PET-OMAD-S (machine-learned potential) run on MgAg2TeSe4 (Imma, no. 74), Imma-type order, 62% pairs of dissimilar atoms finished: energy difference ΔE with respect to the Imma arrangement having 46% dissimilar-atom pairs = 23.38 meV per atom